DFT results

Crystal	Space group	measured	Method	Refractive index n at 589 nm with electron-hole interaction
Zn2TaN3	Cmc21	-	HSE06+BSE	2.666
davemaoite (monocalcium silicate)	Pm-3m	CaSiO3 (β, wollastonite, P-1): refractive index = 1.61	HSE06+BSE	1.996